First-principles data

DFT-PBEsol predicts that SrHfSe3 (Pm-3m) has a minimum optical phonon frequency ω_min at the Γ point (imaginary modes negative) of -69.35 cm-1. DFT-PBE predicts that InSc2N3 (P-3m1) (+1% [0001] uniaxial strain) has a computed energy band gap of 0.97 eV. optB88-vdW gives La2Sr3K2O7 (Immm) a volume per atom of 18.6 Å3/atom. DFT (LDA) predicts that NbMoTe4 (Cm) has a density of electronic states g(E) within roughly 0.2 eV on either side of the Fermi level of 0.595 states/eV per atom. DFT-PBE predicts that CdPd (P-6m2) has a C13 of 92.33 GPa, a C33 of 201.6 GPa, a C44 of 44.41 GPa, a Poisson's ratio from the Hill-averaged bulk and shear moduli of 0.366, a polycrystalline longitudinal elastic wave velocity vl of 3.737 km s⁻¹ and a speed of sound (shear waves, polycrystal) of 1.716 km s⁻¹. PBE0@PBE gives WCd2ZnN4 (Pc) (-1.5% (001) biaxial strain) a computed minimum direct band gap of 3.561 eV. DFT (LDA) predicts that AgCu2Al (R3m) (at 6 GPa) has a density of electronic states g(E) within roughly 0.2 eV on either side of the Fermi level of 0.264 states/eV per atom. DFT-PBE predicts that TiSnPb2O6 (R3m) (+2% biaxial (0001) strain at constant perpendicular cell length) has an average nearest-neighbor distance of 2.091 angstrom, a shortest O nearest-neighbour distance of 1.922 angstrom and a longest O–neighbour distance in the first coordination sphere of 2.193 angstrom. MACE-MPA-0 (machine-learned potential) gives ordered Sc0.6In0.2Al0.2N (R3m) a volume per atom of 11.2 Å3/atom. DFT-PBE gives Mo2WN3 (P-3m1) (remark: doubtful: it includes the strain energy of another functional's geometry) a formation energy from the elements of -0.33 eV atom⁻¹. PBE+D3(BJ) predicts that tungsten(VI) sulfide (P6/mmm) has a density of electronic states g(E) within roughly 0.4 eV on either side of the Fermi level of 0.533 states/eV per atom and a relative energy E_rel (reference: P4/ncc structure) of 301.7 meV/atom. PBE+D3(BJ) gives Mo3TaS5Te3 (Pm) (-3.6% biaxial (001) strain at constant perpendicular cell length) an average nearest-neighbor distance of 2.474 angstrom, a shortest Ta nearest-neighbour distance of 2.385 angstrom and a longest Ta–neighbour distance in the first coordination sphere of 2.385 angstrom. DFT (LDA) gives ordered Cd0.5Zn0.5S (P-6m2) (Amm2 starting geometry) a relative energy E_rel (reference: P-6m2 structure) of -0.03 meV/atom. PET-OMAD-S+D3(BJ) (machine-learned potential) gives BiSbSeTe2 (C2/m) (-0.8% biaxial strain in the (100) plane) a volume per atom of 28.7 Å3/atom. MACE-MPA-0 (machine-learned potential) gives BaCaHf2O6 (P4/mmm) a volume per atom of 14.3 Å3/atom. revPBE+D3(BJ) predicts that hexagonal trilithium phosphide (P6_3/mmc) (+1% (0001) biaxial strain) has an E(ε) − E(0) of 1.189 meV/atom and an average in-plane stress (tensile positive) of 1.452 GPa.